We ran LAK on r²SCAN geometries on a Ga atom (neighbours O at 1.78, 1.84, 1.86 and 1.97 Å; nearest metal Ga at 2.94 Å; 3.69 Å from the defect) at an O vacancy with one H 3.6 Å away (charge 0; as H on metal; the missing O was bonded to 1 In, 2 Ga and 1 Zn; the metals nearest to the vacant site are Ga at 1.8 Å, Zn at 2.7 Å, Ga at 3.0 Å, Ga at 3.4 Å and Ga at 3.7 Å) in reduced-density amorphous InGaZnO$_4$ (ρ = 4.75 g cm⁻³) (remark: not checked against measurements; a learned potential made the glass; the isotropic part lacks core polarization; this form is never the stable one in HSE06) and found that its ⁶⁹Ga isotropic hyperfine coupling constant is 43.2 MHz, its ⁶⁹Ga principal HFCC (smallest in magnitude) is 39.9 MHz, its ⁶⁹Ga hyperfine coupling A$_{yy}$ (intermediate-magnitude principal value) is 40.1 MHz and its gallium-69 principal hyperfine parameter A of largest magnitude is 49.7 MHz.